Calculated properties

Calculations on Cd2Zn3S3Se2 [Imm2] with Stillinger-Weber (force field) yield a lowest zone-center optical phonon frequency (negative if imaginary) of 54.68 1/cm.
With PET-OMat-S (machine-learned potential), we obtain for Fe5PtPdNi3 [P4mm] a lowest zone-center optical phonon frequency (negative if imaginary) of 57.39 1/cm.